Formula, Symmetry, Case, Method, Remark, Defect formation energy [eV]
Ni2Al9, "P21/c, No. 14", "neutral Al antisite on the Ni site, 44-atom cell, Al-rich", LDA, doubtful: it includes the strain energy of another functional's geometry, 0.93
Ta2BP, "P63/mmc, No. 194", "neutral native P interstitial, 32-atom cell, from the pure elements", PBEsol, -, 3.12
La2ZnIn, "P4/mmm, No. 123", "neutral vacant In site, 32-atom cell, from the pure elements", PBEsol, -, 1.54
WPt9Cu2, "P4/mmm, No. 123", "neutral vacant Pt site (site 1 of 4), 48-atom cell, from the pure elements", r2SCAN+SOC, doubtful: it includes the strain energy of another functional's geometry, 1.16
VAu6Ag, "P4/mmm, No. 123", "neutral vacant Au site (next to 4 Ag and 8 Au), 32-atom cell, from the pure elements", HSE06, doubtful: it includes the strain energy of another functional's geometry, -0.22
Ba3SSe2, "P-3m1, No. 164", "neutral S antisite on the Se site, 24-atom cell, from the pure elements", WC, doubtful: it includes the strain energy of another functional's geometry, -0.07
Pb3Sn2S4Se, "Imm2, No. 44", "neutral native Pb interstitial, 30-atom cell, from the pure elements", LAK, doubtful: it includes the strain energy of another functional's geometry, 2.42
ScHf3Ir12, P4/mmm, "neutral Hf vacancy (site 2 of 2), 32-atom cell, from the pure elements", r2SCAN, -, 5.96